Calculated properties

HSE06 predicts that a Se_{Cl} center in a sheet of CoO8Cl2 (1 in 6) (remark: doubtful) has an E_vac − E_VBM of 8.64 eV.

PBEsol predicts that Ir2ZnGa (space group P4/mmm) has a B0 of 244 GPa.

r2SCAN-L predicts that LaZrAs (space group P4/nmm) (remark: doubtful: it includes the strain energy of another functional's geometry) has an E_form of -1.06 eV per atom.

r2SCAN-L predicts that a slab model of the (010) surface of Mg3Ga2Al (about 7 Å thick ({001} on the underlying tetragonal axes), with In for the outermost Mg) (remark: doubtful) has an average DOS within approximately ±0.2 eV of the Fermi level of 0.421 states/eV per atom.

PBEsol gives the (100) surface of Cd3Zn2S3Se2 (space group Imm2) (4.0 Å film) an electron affinity (EA) of 3.68 eV.

HSE06 gives a neutral Ca vacancy in Ca2VIr3 (space group P63/mmc) (36-atom cell) an average DOS within approximately ±0.4 eV of the Fermi level of 0.543 states/eV per atom.

MACE-MPA-0 (machine-learned potential) predicts that Na2BeGeCl6 (space group R3) has a C44 of 4.42 GPa, a maximum zone-centre phonon frequency ω_max of the modelled cell of 693.0 cm-1, a Hill-averaged Poisson ratio of 0.332, a polycrystalline longitudinal elastic wave velocity vl of 3.205 km/s, a S-wave velocity of the polycrystalline material of 1.607 km/s and a Debye temperature derived from elastic moduli of 178.8 K.

PET-MAD-S 1.6+D3(BJ) (machine-learned potential) gives a freestanding sheet of magnesium telluride (space group R-3m) (1 layer) a cleaving energy of 0.20 J m-2.

r2SCAN+SOC predicts that the (110) PdAu3In surface (space group Cmcm) (8.0 Å film) (remark: doubtful: it includes the strain energy of another functional's geometry) has an E_surf of 1.21 J m-2.

PBEsol+DMFT predicts that a N_{O} center in CaCu6O8 (space group Fm-3m) (1 in 32) has a maximum dynamically screened moment of a d shell in the paramagnetic state of 0.459 μ_B and a highest instantaneous on-site magnetic moment of the d electrons of 0.891 μ_B.

r2SCAN predicts that a neutral Ge-on-Si antisite (next to 2 Si and 2 Sn) in Sn4GeSi3 (space group Amm2) (32-atom cell) has an average outward displacement of the defect's nearest neighbors of 0.039 Å and a max. displacement of host atoms of 0.041 Å.

r2SCAN predicts that a neutral S vacancy (site 6 of 8) in VMo2TaS8 (space group P3m1) (36-atom cell) (remark: doubtful) has a spin polarisation of the electronic states near the Fermi level of -28.90 % and a total spin magnetic moment of the cell of 5.035 μ_B.